Formula; Space group; System; Theory; Result
KMgP; P4/nmm; -; TASK; theoretical excess of the least direct gap over the band gap in TASK 0.04 eV
CaNd2ZrN4; Fmm2; -; r²SCAN; "largest coupling of a longitudinal thickness vibration 15.3 %; largest longitudinal piezoelectric strain coefficient 29.8 pC/N; largest longitudinal piezoelectric stress coefficient 3.10 C/m²; largest transverse coefficient e31,f of a clamped film 3.08 C/m²; largest longitudinal piezoelectric voltage coefficient 72.7 mV m/N; largest harvesting figure e31,f²/ε 24.2 GPa"
Cu2ScSe3; C2/m; (10-1) surface; r²SCAN; work function 5.35 eV
Al₂WO₆; P4₂/mnm; -; r²SCAN; bulk modulus 241 GPa
K₂ZnGeTe₄; I-42m; -; r²SCAN; theoretical band gap 0.69 eV
tritin tetraoxide; P2₁/c; -; r²SCAN; volume 16.8 Å³ per atom
Ti₆C₂O; P4₂/mnm; -; r²SCAN; "shear modulus 121 GPa; Young's modulus 301 GPa"
CaTh₃P₄; Cmmm; -; anisotropic Eliashberg theory in r2SCAN; superconducting temperature by anisotropic Eliashberg theory in r2SCAN 0.0 K